Calculated properties

## intact Si–O bond near the amorphous HfO2/amorphous SiO2 interface, 1.3 Å into the amorphous SiO2 from interface 1, total charge 0, reaction: Si-O + a free H atom → Si• + H-O
LC-ωPBE results
remark: one path at one site in one model; the bonds that change differ from those named; the path may cross electronic states; an end point may not be fully relaxed; more than one step, with one saddle converged; not checked against measurements
energy of the transition state relative to the neutral site alone and a free H atom: 2.35 eV

## O vacancy near the interface between amorphous SiO2 and monolayer MoS2, SiO2 on top, 2.5 Å into the amorphous SiO2 from interface 1, total charge 0, reaction: among the atoms of Si-Si + a free H atom, a step that breaks S-H and Si-Si and forms Si-O and Si-H
RPBE results
remark: one path at one site in one model; a more direct path may be much lower; may include a change elsewhere in the stack; more than one step, with one saddle converged; not checked against measurements
energy of the transition state relative to the neutral site alone and a free H atom: 0.04 eV

## O vacancy close to the Si(001)/Si4O5N2 interface, 4.7 Å into the amorphous Si4O5N2 from interface 1, total charge 0, reaction: among the atoms of Si-Si + a free H atom, a step that forms Si-H
r²SCAN+rVV10 results
remark: one path at one site in one model; a more direct path may be much lower; a doubtful saddle; no saddle lies above both ends; more than one step, with one saddle converged; not checked against measurements
energy of the transition state relative to the neutral site alone and a free H atom: -0.21 eV

## O-vacancy defect near the interface of an amorphous SiO2 film on amorphous InGaZnO4 (model #2), 5.4 Å into the amorphous SiO2 from interface 1, total charge 0, reaction: Si-Si + a free H atom → Si• + H-Si, or a bridge of H
DFT-r2SCAN results
remark: one path at one site in one model; a doubtful saddle; no saddle lies above both ends; not checked against measurements
energy of the transition state relative to the neutral site alone and a free H atom: 0.03 eV

## vacant O site near the interface of orthorhombic-phase Hf0.5Zr0.5O2(100) on amorphous SiO2, 1.8 Å into the amorphous SiO2 from interface 1, total charge 0, reaction: Si-Si + a free H atom → Si• + H-Si, or a bridge of H
RPBE results
remark: one path at one site in one model; an end point may not be fully relaxed; may include a change elsewhere in the stack; more than one step, with one saddle converged; not checked against measurements
energy of the transition state relative to the neutral site alone and a free H atom: 0.28 eV